First-principles data

Compound; Symmetry; Case; Functional; Remark; Result
hexagonal tricopper phosphide; -; -; r2SCAN + SOC; The undoped crystal's own electrons and holes change the coefficient by 10 μV/K or more up to 10²¹ per cm³ at 300 K, up to 10²¹ at 600 K and up to 10²¹ at 900 K, and the second set's often at heavier doping and lower temperature too. Those values hang on the overlap, and on giving electrons and holes the same relaxation time. r2SCAN can close a real gap; "Seebeck coefficient α at room temperature without doping 34 uV/K; Seebeck coefficient α at 600 K without doping 41 uV/K; Seebeck coefficient α at 900 K without doping 33 uV/K"
monoclinic In(TeO3)Cl; P21/c, no. 14; -; r2SCAN+rVV10; -; "high-frequency edge of the phonon DOS 803 cm-1; highest LO phonon frequency at Γ 803 cm-1; average phonon frequency ⟨ω⟩ 299 cm-1; Debye temperature from the mean phonon frequency 574 K; max. phononic bandgap width 77 cm-1; zero-point vibrational energy (ZPVE) 55.6 meV per atom"
Fe2(C2O4)(HPO4)2·2H2O; P-1; -; r2SCAN+U+rVV10; -; cV(298 K) 0.828 J/g·K
SrCa2WN4; Pmn21; -; HSE06; -; "electronic part of the relative permittivity (εel) 4.41; refractive index 2.10; optical anisotropy Δn 0.033; normal-incidence reflectance below the band gap 0.126; electronic contribution to the polarizability 17.8 Å³ per formula unit"
MgSO4; Cmcm; electrons; r2SCAN + SOC; -; "S at carrier concentration 1e+18 cm⁻³ and T = 600 K -494 uV/K; S at carrier concentration 1e+19 cm⁻³ and T = 600 K -298 uV/K; S at carrier concentration 1e+20 cm⁻³ and T = 600 K -124 uV/K"
rhombohedral Cu2FeSn3S8; R-3m, no. 166; at 300 K; r2SCAN; -; "frequency below which phonons contribute 50% of κL 39 cm-1; frequency below which phonons contribute 90% of κL 107 cm-1"
YRh3Si2; P6/mmm; -; HSE06 + SOC; -; "thermoelectric power of the undoped crystal at room temperature with density-of-states scattering 16 uV/K; thermoelectric power of the undoped crystal at 600 K with density-of-states scattering 7 uV/K; thermoelectric power of the undoped crystal at 900 K with density-of-states scattering -4 uV/K"
rhombohedral GaMoF6; R-3, no. 148; at 300 K; r2SCAN+U; -; "lattice contribution to the thermal conductivity along a within one grain of size 100 nm 6.4 W/m·K; phonon thermal conductivity in the b direction inside one 100 nm grain 6.4 W/m·K; intragrain lattice thermal conductivity along c for a grain size of 100 nm 8.9 W/m·K"
tetragonal Sc2Ti2O5Se2; I4/mmm, no. 139; -; r2SCAN; -; low-frequency dielectric constant 28.5
double perovskite strontium nickel molybdate; I4/m, no. 87; -; r2SCAN+U; without LO-TO splitting; top zone-centre optical mode 819 cm-1
orthorhombic La2HfSe5; Pnma, no. 62; at 300 K; r2SCAN; -; "lattice contribution to the thermal conductivity along a within one grain of size 100 nm 0.82 W/m·K; phonon thermal conductivity in the b direction inside one 100 nm grain 1.4 W/m·K; intragrain lattice thermal conductivity along c for a grain size of 100 nm 1.1 W/m·K"
tetragonal Ba6Zn6ZrS14; I4/mcm, no. 140; -; r2SCAN+rVV10; -; "average Ba vibrational frequency ωav 80 cm-1; average Zn vibrational frequency ωav 155 cm-1; average Zr vibrational frequency ωav 164 cm-1; average S vibrational frequency ωav 224 cm-1"